First-principles data

SevenNet-0 (machine-learned potential) predicts that HfSnO₄ [P2₁/c, monoclinic] has a ΔEf of -2.61 eV/atom.
DFT-PBEsol gives Au2AgSn3 [P-3m1] a ΔEf of -0.16 eV/atom.
DFT-PBE gives Ba3TaTi2O9 [P4/mmm] a ΔEf of -3.08 eV/atom.
optB88-vdW gives ordered SnS₁.₂₅Se₀.₇₅ [P3m1, trigonal] (remark: doubtful: it includes the strain energy of another functional's geometry) a ΔEf of -0.13 eV/atom.
DFT-PBE gives ordered W₀.₅Mo₀.₅N [P3̄m1, trigonal] (remark: doubtful: it includes the strain energy of another functional's geometry) a ΔEf of -0.30 eV/atom.
DFT-PBEsol predicts that Na₂IrO₃ (sodium iridate) [C2/m, monoclinic] has a ΔEf of -1.23 eV/atom.
PBE+D3(BJ) predicts that In₈TeS₃Se₄ [P3m1, trigonal] has a ΔEf of -0.48 eV/atom.
DFT-PBE predicts that ZrVTi₂Si₄ [Pmmm, orthorhombic] has a ΔEf of -0.45 eV/atom.
vdW-DF-C09 predicts that Ba₂La₂CdO₆ [I4/mmm, tetragonal] (remark: doubtful: it includes the strain energy of another functional's geometry) has a ΔEf of -2.71 eV/atom.
DFT-PBE predicts that ZnMnS₂ [P3m1, trigonal] has a ΔEf of -0.64 eV/atom.
DFT-PBEsol predicts that Pb₂MgFeO₄ [Pmmm, orthorhombic] has a ΔEf of -1.29 eV/atom.
SCAN predicts that TaVC [P3̄m1, trigonal] has a ΔEf of -0.55 eV/atom.
DFT (LDA) gives ZnSnO₂ [P4mm, tetragonal] (remark: doubtful: it includes the strain energy of another functional's geometry) a ΔEf of -1.33 eV/atom.
MACE-MPA-0 (machine-learned potential) predicts that BaPbIrO4 [I4mm] has a ΔEf of -1.50 eV/atom.
optB88-vdW gives TiW3 [Ama2] a ΔEf of 0.05 eV/atom.
DFT (LDA) predicts that K2AgGaF6 [Fm-3m] (remark: doubtful: it includes the strain energy of another functional's geometry) has a ΔEf of -2.77 eV/atom.